First-principles data

formation of HCOO* and H* from HCOOH* on the Ru(0001) slab with EtCp preadsorbed at a surface density of 1.9 nm⁻², 1.59 nm² of surface per periodic cell by r²SCAN+rVV10//rev-vdW-DF2 (remark: the same calculation in rev-vdW-DF2 missed its lab check on clean surfaces' barriers) -> activation barrier from the adsorbed reactant 0.15 eV, reverse activation barrier from the separately adsorbed products 1.66 eV
CH4(ads) → CH3(ads) + H(ads) on Mo(110) with a preadsorbed CH3 density of 7.1 nm⁻², 1.12 nm² of surface per periodic cell by r²SCAN+rVV10//rev-vdW-DF2 (remark: the same calculation in rev-vdW-DF2 missed its lab check on clean surfaces' barriers; the layer rearranges into a higher form than its reference, and a lower one may exist) -> activation barrier from the adsorbed reactant 1.16 eV, reverse activation barrier from the separately adsorbed products 1.16 eV, energy of the transition state relative to the gas-phase reactant 1.01 eV, energy of the transition state less that on the clean surface, both relative to the gas 0.52 eV